First-principles data

S migration along the Σ9 (114)[1-10] symmetrical tilt grain boundary in fcc Rh by r2SCAN meta-GGA (remark: this method missed its lab check) -> [1-10] diffusion activation energy, migration plus any defect formation 1.01 eV, [22-1] diffusion activation energy, migration plus any defect formation 2.15 eV, minimum activation energy over directions, referenced to bulk diffusion -1.16 eV, Q_gb,min − Q_bulk + E_seg -2.17 eV
amorphous ternary oxide containing gallium and zinc in a mole ratio of 1 to 1, Zn atom (bonded to 4 O; 3.27 Å from the defect) at interstitial H (charge -1; as H on metal; nearest metals Zn at 1.6 Å, Zn at 1.8 Å, Ga at 2.9 Å, Zn at 3.2 Å and Zn at 3.3 Å) by HSE06 on r2SCAN geometries (remark: such values missed their lab check; a learned potential made the glass; usually not the lowest form at this charge) -> zinc-67 quadrupolar coupling C_Q 42.3 MHz
bare β-Si3N4(10-10), Ru atom (bonded to 10 C, and to Si of the surface) of intact adsorbed RuCp2, coverage 0.76 per nm² by r2SCAN ΔSCF on r2SCAN+rVV10 geometries (remark: its lab check passed, but had no case like this; its calibration, in a metal, may not carry over; less sure, as electrons probably drifted into a level that the hole pulls down; less sure for a transition metal in a compound) -> Ru 3d5/2 core-level binding energy (CLBE, from the surface's pre-adsorption vacuum level, aligned to one measured peak) 287.93 eV
bixbyite yttrium oxide, Ge–vacancy complex (Ge_Y–V_Y), charge -1, spin 1/2, on the Y site with 6 O at a mean 2.28 Å and the Y site with 6 O at a mean 2.28 Å, about C1 symmetry, nucleus: Y with 6 O at 2.24 to 2.33 Å, 5.05 Å from the atom with the most spin by PBEsol on HSE06 geometries (remark: this charge is never the stable one; the isotropic part lacks core polarization) -> ⁸⁹Y isotropic hyperfine coupling constant -0.30 MHz, A_dip(⁸⁹Y) (A∥ = A_iso + 2A_dip) -0.60 MHz
theta-Al2O3 (C2/m), Hf on Al's site, charge 0, spin 1/2, on the Al site with 6 O at a mean 1.93 Å, about Cs symmetry, nucleus: Al with 6 O at 1.84 to 2.00 Å, 4.39 Å from the atom with the most spin by DD-PBE0 on HSE06 geometries -> site spin magnetisation (Voronoi-cell integration) 0.007 electrons
gallium phosphide (GaP), Au-on-Ga substitution, charge +1, spin 3/2, about Td symmetry, nucleus: Ga with 4 P at 2.36 Å, 7.7 Å from the atom with the most spin, mean of 12 alike by PBEsol on HSE06 geometries (remark: the ground state is unsure; a mean over unlike nuclei or directions; not a gapped ground state in this method) -> site spin magnetisation (Voronoi-cell integration) 0.006 electrons
amorphous ternary oxide containing gallium and zinc in a mole ratio of 5 to 1, O vacancy holding one H (charge 0; as H on metal; the missing O was bonded to 2 Ga and 1 Zn; nearest metals Ga at 1.6 Å, Ga at 1.9 Å, Zn at 2.3 Å, Ga at 3.0 Å and Ga at 3.3 Å) by HSE06 hybrid DFT (remark: not checked against measurements; a learned potential made the glass) -> energy with respect to the mean of the two adjacent charge states (positive means this state is never stable) 0.92 eV
gallium arsenide (GaAs), As–O complex (As_Ga–O_As), charge 0, spin 1/2, about C3v symmetry, nucleus: Ga with 1 O at 1.98 Å and 3 As at 2.45 to 2.51 Å, 3.82 Å from the atom with the most spin, mean of 3 alike by DD-PBE0 on HSE06 geometries (remark: this charge is never the stable one; the cell is far too small for this state) -> site spin magnetisation (Voronoi-cell integration) 0.051 electrons
ferroelectric lithium niobate (R3c), K-on-Nb substitution by r2SCAN meta-GGA -> net atomic charge of K from Bader analysis, defect charge state +4 0.87 e, net atomic charge of K from Bader analysis, defect charge state +2 0.87 e, net atomic charge of K from Bader analysis, defect charge state 0 0.84 e, net atomic charge of K from Bader analysis, defect charge state -2 0.82 e, net atomic charge of K from Bader analysis, defect charge state -4 0.80 e
adsorbate-free Mo(110), band of the symmetric Mo-Si stretch of SiH bonded to four Mo (one mode per cell) at the reacting site before the step SiH2* → SiH* + H* (earlier: SiH4 dissociates at its bond to H, then the fragment gives H to the face), 1.1 nm² surface cell by GGA-PBEsol (remark: not checked against measurements) -> IR intensity per cell with the field normal to the surface 1.4 km/mol
titanium-doped ZrO2 in the polar Pca2_1 phase, Ti on 12.5% of cation sites, (111)-oriented film at 0% epitaxial strain, biaxial, one Zr28Ti4O64 special quasirandom structure, uniform switching through the Pbcm phase, oxygen ions passing through the cation planes by DFT-LDA (remark: not checked against measurements) -> energy barrier for polarization reversal 102.9 meV per formula unit, energy of the switched state relative to the initial state, with the dopant sites unchanged 0.0 meV per formula unit, half of the polarisation reversal 2P_s along the c-axis 67.2 μC/cm2
amorphous 1:1:2 indium-gallium-zinc oxide, O atom (bonded to 1 Ga and 2 Zn; 3.77 Å from the defect) at an O vacancy holding one H (charge -1; as H on metal; the missing O was bonded to 1 In, 1 Ga and 2 Zn; nearest metals In at 1.7 Å, Zn at 2.1 Å, Zn at 2.2 Å, Ga at 2.6 Å and Ga at 3.5 Å) by r2SCAN meta-GGA (remark: such values missed their lab check; a learned potential made the glass; metals trap two of the electrons, and in HSE06 such forms are almost never as stable as charge +1) -> ¹⁷O quadrupole coupling constant (C_Q) 3.68 MHz, EFG asymmetry parameter η 0.84
Ga/P co-doped tetragonal Hf0.5Zr0.5O2 (P42/nmc) with 3.12% Ga and 3.12% P on the cation sites, fully relaxed Hf15Zr15GaPO64 supercell, one special quasi-random structure by r2SCAN+rVV10 (remark: not checked against measurements; the tetragonal cell is distorted, and is tetragonal only on average) -> polycrystalline bulk modulus in the Hill approximation 100 GPa, Hill shear modulus, G_H 34 GPa
SiH3(NMe2) adsorbed on bare Cu(110), coverage 0.93 per nm², reacted: split into SiC2H8N (on Cu) and H (on Cu), 1 Si-H bond opened by rev-vdW-DF2 (remark: the same calculation in r2SCAN+rVV10 missed its lab check; other products may be lower) -> reactive adsorption energy relative to the gas-phase molecule (negative = exothermic) -1.61 eV
gas-phase dissociative ionization e⁻ + GaMe2(NC4H8) → GaMe2⁺ + NC4H8 + 2 e⁻, ligand: pyrrolidino by CCSD(T)//ωB97X-D3(BJ) (remark: not checked against measurements) -> 0 K thermochemical threshold energy 9.49 eV
amorphous 1:4:1 indium-gallium-zinc oxide, In atom (bonded to 6 O; 3.80 Å from the defect) at an O vacancy holding one H (charge +1; as H on metal; the missing O was bonded to 1 In, 2 Ga and 1 Zn; nearest metals Ga at 1.8 Å, In at 2.3 Å, Ga at 2.8 Å, Zn at 2.9 Å and Zn at 3.2 Å) by LAK on r2SCAN geometries (remark: such values missed their lab check, which had only other elements; a learned potential made the glass) -> C_Q(¹¹⁵In) 194 MHz
gas-phase ligand exchange between Pt(CH2CHCH2)2 and BH3 to form PtH(CH2CHCH2) and BH2CH2CHCH2 by transition-state theory with Eckart tunneling on ωB97M-V//ωB97X-D3(BJ) (remark: not checked against measurements) -> log10 of the per-collision reaction probability at 100 °C in the high-pressure limit -9.3, log10 of the per-collision reaction probability at 200 °C in the high-pressure limit -6.7, log10 of the per-collision reaction probability at 300 °C in the high-pressure limit -5.4, log10 of the per-collision reaction probability at 400 °C in the high-pressure limit -5.0
fluorinated monoclinic HfO2(-111) with 18.3 × 10¹⁴ F atoms/cm², recoil ejection of HfF from the surface, single-trajectory MD, 13.84 eV recoil of the whole HfF group along the outward surface normal, 3 Hf-O and 4 Hf-F bonds to the surface, Hf 1.78 Å below the highest atom, 1.31 nm² cell, 0 K, departing fragment including ligands taken along by the kicked atoms and excluding any that broke off by r2SCAN molecular dynamics -> F_restore on the departing fragment, t = 15.17 fs 4.06 eV/Å, F_restore on the departing fragment, t = 31.23 fs 4.11 eV/Å, F_restore on the departing fragment, t = 47.73 fs 4.20 eV/Å, F_restore on the departing fragment, t = 64.85 fs 4.59 eV/Å, F_restore on the departing fragment, t = 85.85 fs 2.37 eV/Å, F_restore on the departing fragment, t = 112.85 fs 1.55 eV/Å
zircon (ZrSiO4), N–N complex (N_O–N_O), charge +1, spin 1/2, about C1 symmetry, nucleus: O with 1 Si at 1.61 Å and 2 Zr at 2.15 to 2.31 Å, 2.83 Å from the atom with the most spin by r2SCAN on HSE06 geometries (remark: a lower, rearranged state exists) -> nuclear quadrupole coupling constant of ¹⁷O -2.57 MHz, site spin magnetisation (Voronoi-cell integration) 0.018 electrons
single O2 molecule in an interstitial position in amorphous Ga2O3, mean over sites next to voids by HSE06 (relaxed in HSE06) + transition-state theory with r2SCAN prefactors (remark: a learned potential made the glass; not checked against measurements; only 4 of 8 sites gave a value; it may sooner change its charge at most sites; a lower hop is often missed; one hop doesn't show how mobile it is) -> log₁₀(k/s⁻¹) of the lowest-barrier O2 migration hop at 100 °C, q = 0 -25.7, log₁₀(k/s⁻¹) of the lowest-barrier O2 migration hop at 250 °C, q = 0 -14.9, log₁₀(k/s⁻¹) of the lowest-barrier O2 migration hop at 400 °C, q = 0 -8.9
amorphous ternary oxide containing gallium and zinc in a mole ratio of 1 to 2, Zn atom (neighbours O at 1.91, 1.98 and 2.08 Å; H at 1.63 Å; nearest metal Zn at 2.73 Å; 1.63 Å from the defect) at interstitial H (charge -1; as H on metal; nearest metals Zn at 1.6 Å, Zn at 1.7 Å, Zn at 2.0 Å, Zn at 2.7 Å and Zn at 3.4 Å) by r2SCAN meta-GGA (remark: such values missed their lab check; a learned potential made the glass; usually not the lowest form at this charge) -> zinc-67 quadrupolar coupling C_Q 24.7 MHz, EFG asymmetry parameter η 0.78
3C-SiC (F-43m), interstitial N, net spin 1 μB at charge +2 and 0 μB at charge +1 by HISS (remark: the spin is unsure) -> mass-weighted lattice relaxation ΔQ between the +2 and +1 charge states 0.93 amu^½ Å, max. atomic displacement, +2/+1 0.10 angstrom
PtAl2 (Fm-3m), O at a vacancy of Pt near Pt on Al's site by r2SCAN meta-GGA -> defect relaxation volume (192-site supercell) -7.1 Å^3, shortest defect–Al distance 1.81 angstrom, net atomic charge of the O defect atom from Bader analysis -1.80 e
Al7BN8 (Cm), In-on-B substitution, alloy with ordered site occupancies by DD-RSH-CAM (remark: a charge may not be stable; the carriers may be the host's own) -> E(2−/4−) - E_VBM 5.79 eV, E_CBM - E(2−/4−) 0.10 eV
amorphous 3:2:1 indium-gallium-zinc oxide, Ga atom (neighbours O at 1.87, 1.90, 1.93, 1.97 and 1.98 Å; nearest metal In at 2.98 Å; 2.38 Å from the defect) at interstitial H (charge +1; as a hydroxyl; nearest metals Ga at 2.4 Å, In at 2.6 Å, Ga at 2.7 Å, Ga at 3.1 Å and Ga at 3.2 Å) by HSE06 ΔSCF on r2SCAN geometries (remark: not checked against measurements; a learned potential made the glass; includes a lasting rearrangement of the glass; without the cell's charged background, about 0.2 eV higher per unit of positive charge) -> E_B(Ga 2p) − ⟨E_B(Ga 2p, defect-free film)⟩ -0.11 eV
amorphous ternary oxide containing indium and zinc in a mole ratio of 1 to 2, hydroxyl's O at interstitial H (charge -1; with two electrons trapped on metals) by r2SCAN ΔSCF (remark: a learned potential made the glass; without the cell's charged background, about 0.2 eV higher per unit of positive charge; most sites may ionize in a larger cell; most sites include a lasting rearrangement of the glass; most sites are probably less stable than at charge +1) -> mean O 1s binding energy of 29 sites minus that of all O atoms in the defect-free film 1.31 eV, O 1s chemical shift with respect to the average O 1s binding energy in the defect-free film, lowest of 29 sites 0.55 eV, O 1s BE shift vs. the defect-free film's O mean (highest of 29 sites) 2.10 eV, average O 1s binding energy of the 5 sites bonded to 2 In and 1 Zn minus the average for O in the defect-free film 1.15 eV, average O 1s binding energy of the 4 sites bonded to 1 In and 1 Zn minus the average for O in the defect-free film 1.06 eV, average O 1s binding energy of the 8 sites bonded to 1 In and 2 Zn minus the average for O in the defect-free film 1.43 eV
short-circuited Mo(110)/Hf0.5Zr0.5O2(001)/Mo(110) capacitor with a polar Pca2_1 film, 8 cation planes thick, ordered alloy, bcc Mo strained to fit the film, abrupt single-domain model, polarization counted from cubic fluorite, with Ti in place of the metal of the electrode's first plane at its top interface, at the top electrode by TASK on r2SCAN+rVV10 geometries (remark: the same calculation in r2SCAN+rVV10 missed its lab check; a band edge is near the Fermi level in r2SCAN+rVV10, so carriers may spill into the film; electrons in the film probably pin an interface's barrier; includes any change in the interface's bonding) -> Φ_n(P away from electrode) − Φ_n(P toward electrode) 0.88 eV
adsorbate-free AlN(10-10), ordered monolayer of the carboxylic acid C9H18O2 (R-COOH → RCOO* + H*, R = octyl, H* on a surface anion), 4.32 molecules per square nanometre, with 2 in the computational cell by r2SCAN+rVV10 on rev-vdW-DF2 geometries (remark: not checked against measurements) -> ΔE_rxn per molecule (vs uncoated surface + gas, negative if favourable) -4.76 eV
aqueous reaction H2O + H16GeSi9 (SMILES [SiH2]1[SiH]2[SiH2][SiH]3[SiH2][SiH]1[SiH2][SiH]([SiH2]2)[GeH2]3) → H18GeOSi9 (SMILES [OH][GeH2][SiH]1[SiH2][SiH]2[SiH2][SiH2][SiH2][SiH]([SiH2]2)[SiH2]1), 1 mol dm⁻³ in pure water, undissociated forms, no explicit solvent by PBE0-D3(BJ)/SMD//B3LYP-D4 (remark: checked against only a few measurements) -> ΔG at 25 °C 55.9 kJ mol⁻¹
Co(acac)3 adsorbed on Si-terminated CoSi2(111) precovered with 4.0 I per nm², 1.49 nm² cell, acac: acetylacetonate by RPBE//rev-vdW-DF2 (remark: the same calculation in rev-vdW-DF2 missed its lab check on clean surfaces; it binds differently on the clean surface) -> E_ads − E_ads(clean surface), positive if weaker -1.05 eV
NH2 adsorbed on Ir(111) precovered with 6.8 CN per nm², 1.03 nm² cell by r2SCAN+rVV10//rev-vdW-DF2 (remark: the same calculation in rev-vdW-DF2 missed its lab check on clean surfaces; the search may have missed a lower arrangement of the layer) -> formation energy relative to NH3(g) and H2(g) -0.53 eV, E_ads − E_ads(clean surface), positive if weaker 0.08 eV
amorphous ternary oxide containing indium and gallium in a mole ratio of 1 to 2, In atom (bonded to 6 O at 2.09 to 2.35 Å), defect-free, melt-quenched sample 3 by r2SCAN with semicore states (remark: such values missed their lab check, which had only other elements; a learned potential made the glass) -> C_Q(¹¹⁵In) -167 MHz